formula  functional  remark  elastic modulus [GPa]  avg. bond length [Å]  formation energy [eV/atom]  mean normal stress (positive in compression) [GPa]
SiCOH glass (atomic ratio Si:C:O:H = 10:30:10:50, ρ = 1.968 g/cm³)  r²SCAN+rVV10  a learned potential made the glass  79.5  1.657  -0.467  7.3